LiTaRuPb (space group F4̄3m) by r²SCAN -> volume 16.2 Å³ per atom
ScAlGe (space group P6̄2m) by PBEsol -> volume 17.5 Å³ per atom
InGaSTe₂ (space group Cc), (001) in-plane biaxial strain of -0.5% by PBEsol -> energy relative to the unstrained cell 0.276 meV/atom, mean in-plane stress, positive in tension -0.297 GPa
TiZrSnSe₆ (space group R3) by vdW-DF3-opt2 -> formation energy -0.89 eV per atom
Sc2TaAsO8 (space group Cmmm) by HSE06 -> volume 11.1 Å³ per atom
BeZnSnPbP₄ (space group I4̄), in the BeZnSnPbAs₄ lattice by HSE06 -> calculated band gap 0.77 eV
Ga5N3O3 (space group Pmm2) by HSE06 -> formation energy -1.12 eV per atom
W₂MnRu (space group Fm3̄m) by r²SCAN -> volume 14.4 Å³ per atom